Simulation summary

Q: What does PET-MAD-S 1.6+D3(BJ) (machine-learned potential) give for a (11-20)-oriented CsLaNF surface (space group No. 160) (7.7 Å film)?
A: The surface energy is 0.8 J/m2.

Task: estimate the AM05 result for the (100) surface of NiZrP2 (space group P4/nmm) (5.4 Å film) (remark: doubtful: it includes the strain energy of another functional's geometry).
Answer: surface energy 1.9 J/m2

Task: estimate the DFT (PBEsol) result for TiGaO3 (space group No. 161).
Answer: formation energy -2.3 eV/atom

Q: What does DFT (LDA) give for W2Mo5 (space group No. 12)?
A: The density of states within about 0.2 eV of the Fermi level is 0.570 states/eV per atom.

Task: estimate the rSCAN result for HfZrS2TeSe (space group No. 5).
Answer: hole mass (harmonic mean over directions) 1.431 m_e

Q: What does DFT (PBEsol) give for Ge substituting for In in InSb (space group P3m1) (1 in 18) (remark: doubtful)?
A: The net spin moment of the cell is 0.229 μB and the largest spin moment on one atom is 0.023 μB.

Task: estimate the PW91 result for Nb4ZnAg2Al6Si3 (space group Pmm2) (remark: doubtful: it includes the strain energy of another functional's geometry).
Answer: energy of mixing from Nb4Zn3Al6Si3 and Nb4Ag3Al6Si3 in the Pmm2 structure -24.17 meV/atom

Q: What does DFT (PBE) give for an ultrathin sheet of GaS?
A: The lattice constant a is 3.644 Å, the lattice constant b is 6.307 Å, the mean distance to the nearest neighbour is 2.371 Å, the height between the outermost atoms is 4.670 Å and the mean distance from S to its 3 nearest neighbours is 2.371 Å.

Q: What does PBE+D3(BJ) give for an ultrathin sheet of BiSbS3 (space group No. 8) (3 layers)?
A: The mean distance to the nearest neighbour is 2.566 Å, the height between the outermost atoms is 24.34 Å and the mean spacing of the layers is 8.883 Å.

Q: What does DFT (PBE) give for a (100)-oriented Zn5S3SeTe surface (space group No. 44) (4.0 Å film)?
A: The electron affinity is 3.3 eV.

Q: What does PBE0@PBE give for a (110)-oriented ordered Sn0.5Si0.5O2 surface (space group No. 20) (15.8 Å film)?
A: The electron affinity is 5.0 eV.

Q: What does DFT (PBEsol) give for the (11-20) surface of MgZnO2 (space group R-3m) (9.0 Å film)?
A: The mean distance to the nearest neighbour is 2.037 Å, the distance between the film's outermost nuclei is 7.442 Å and the shortest distance between two atoms is 1.993 Å.

Task: estimate the DFT (PBEsol) result for MgCd3O4 (space group Amm2).
Answer: lattice constant a 3.507 Å, lattice constant b 8.659 Å, lattice constant c 8.302 Å, density 5.605 g/cm³, mean distance to the nearest neighbour 2.075 Å and shortest distance between two atoms 1.994 Å

Task: estimate the DFT (PBE) result for a (11-20)-oriented ordered CrAs0.5Sb0.5 surface (space group No. 187) (3.8 Å film).
Answer: density of states within about 0.2 eV of the Fermi level 0.466 states/eV per atom, spin polarisation near the Fermi level 59.56 % and largest spin moment on one atom 3.117 μB

Task: estimate the DFT (LDA) result for an ultrathin sheet of TaSSe (space group No. 160) (3 layers) (remark: doubtful).
Answer: work function 6.1 eV

Q: What does MACE-MPA-0 (machine-learned potential) give for KYSO (space group No. 10)?
A: The formation energy is -2.3 eV/atom.

Q: What does DFT (LDA) give for SnGeBi4Te8 (space group C2/m)?
A: The hole mass (harmonic mean over directions) is 0.083 m_e.

Q: What does PET-MAD-S 1.6+D3(BJ) (machine-learned potential) give for the (010) surface of Sr3P4 (space group Fdd2) (4.3 Å film)?
A: The surface energy is 0.7 J/m2.

Task: estimate the DFT (PBE) result for a (100)-oriented HfSnO4 surface (space group No. 65) (13.4 Å film).
Answer: ionization energy 7.5 eV

Q: What does DFT (PBE) give for a (001)-oriented cristobalite-type GeO2 surface (space group No. 92) (10.8 Å film)?
A: The ionization energy is 8.0 eV.

Q: What does SCAN give for Hf3Ru3BiP2 (space group No. 174) (remark: doubtful: it includes the strain energy of another functional's geometry)?
A: The formation energy is -0.8 eV/atom.

Task: estimate the PBE0 result for wurtzite MgTe.
Answer: calculated widest gap near the Fermi level 3.920 eV and calculated gap between filled and empty levels 3.920 eV
As measured, it has a band gap of 3.49 eV (β, wurtzite, direct).

Task: estimate the DFT (LDA) result for a (010)-oriented NiAl3 surface (space group No. 12) (8.3 Å film).
Answer: density of states within about 0.2 eV of the Fermi level 0.373 states/eV per atom

Task: estimate the DFT (r2SCAN) result for a (100)-oriented Ti2IrNiGe2 surface (space group No. 31) (7.7 Å film).
Answer: calculated band gap 0.0 eV

Task: estimate the WC result for wurtzite GaAs (space group P63mc).
Answer: calculated smallest direct gap 0.375 eV
When GaAs (F-43m) is measured, the band gap is 1.42 eV (300 K, bulk).

Q: What does PET-OMat-S (machine-learned potential) give for In3Al3P3Sb2As (space group No. 157)?
A: The volume is 27 Å³/atom.

Task: estimate the DFT (PBE) result for a (100) thin film of In (about 8 Å thick).
Answer: work function 3.9 eV

Q: What does DFT (r2SCAN) give for the (11-20) surface of CsAsF6 (space group R-3) (3.7 Å film)?
A: The electron affinity is 2.7 eV.

Task: estimate the r2SCAN+D4 result for a neutral tellurium vacancy (V_Te) (site 3 of 5) in BiSb3STe5 (space group No. 8) (30-atom cell).
Answer: calculated widest gap near the Fermi level 0.231 eV and calculated gap between filled and empty levels 0.231 eV

Task: estimate the DFT (PBEsol) result for a substitutional niobium impurity at the tantalum site (Nb_Ta) in TaMo3N4 (space group No. 187) (1 in 4).
Answer: substitution energy -0.1 eV

Q: What does DFT (LDA) give for a (100)-oriented Co2Sb surface (space group No. 129) (9.3 Å film)?
A: The density of states within about 0.2 eV of the Fermi level is 1.429 states/eV per atom, the spin polarisation near the Fermi level is -43.93 % and the largest spin moment on one atom is 1.480 μB.

Task: estimate the DFT (PBEsol) result for a (11-20)-oriented CdZn2S2Se surface (space group No. 156) (3.9 Å film).
Answer: ionization energy 6.0 eV